Simulation summary

We ran r2SCAN ΔSCF on r2SCAN+rVV10 geometries on an O atom (bonded to O and Si of the surface) of adsorbed atomic O on α-cristobalite SiO2(101), 4.9 Si-H nm⁻² (coverage 0.61 per nm²) (remark: not checked against measurements; at best metastable, as a reacted form is lower; a bond of the surface opens) and found that its initial-state O 1s chemical shift referenced to O bonded to 2 H atoms in the free H2O molecule is 1.85 eV.